Within DFT (r2SCAN), CuAlSiSe4 (I-4) is found to have a formation enthalpy of -0.6 eV per atom.